{"compound": "Al6CoLa", "space_group": "P4/mmm, no. 123", "method": "PET-OMAD-S (machine-learned potential)", "compression modulus [GPa]": 84}
{"compound": "Sc2O2S", "space_group": "Immm, no. 71", "method": "PBEsol", "compression modulus [GPa]": 122}
{"compound": "MgPd2As", "space_group": "Fm-3m", "method": "PBEsol", "compression modulus [GPa]": 129}
{"compound": "MgBaSi", "space_group": "Pnma, no. 62", "method": "r²SCAN", "compression modulus [GPa]": 35}
{"compound": "CdPbBaO2Br2", "space_group": "Cm, no. 8", "method": "SevenNet-l3i5 (machine-learned potential)", "compression modulus [GPa]": 28}
{"compound": "Zn3MgSe3Te", "space_group": "Cm, no. 8", "method": "PBEsol", "compression modulus [GPa]": 55}
{"compound": "Ga4PBiSb2", "space_group": "Pmm2, no. 25", "method": "SevenNet-0 (machine-learned potential)", "compression modulus [GPa]": 42}
{"compound": "TaNbFe", "space_group": "Imma", "method": "r²SCAN", "compression modulus [GPa]": 218}
{"compound": "AuAg9", "space_group": "P4/mmm, no. 123", "method": "PET-OMat-S (machine-learned potential)", "compression modulus [GPa]": 91}
{"compound": "quaternary Heusler CrFeCoGa", "space_group": "F-43m", "method": "PBEsol", "remark": "doubtful", "compression modulus [GPa]": 191}
{"compound": "La2Mn4Al3GaC2", "space_group": "I4mm", "method": "PBEsol", "compression modulus [GPa]": 140}
{"compound": "Ba3MgN", "space_group": "Pm-3m", "method": "PET-MAD-S 1.6 (machine-learned potential)", "compression modulus [GPa]": 30}
{"compound": "CaMgSe2", "space_group": "R3m, no. 160", "method": "PBEsol", "compression modulus [GPa]": 39}
{"compound": "ScRuNiIn", "space_group": "F-43m", "method": "PET-OMat-S (machine-learned potential)", "compression modulus [GPa]": 138}
{"compound": "V4N", "space_group": "Cmmm", "method": "PBEsol", "remark": "doubtful: it relaxed to a cell whose proportions differ from the given one's by over 8%", "compression modulus [GPa]": 239}
{"compound": "full-Heusler Pd2MgSb", "method": "r²SCAN", "compression modulus [GPa]": 119}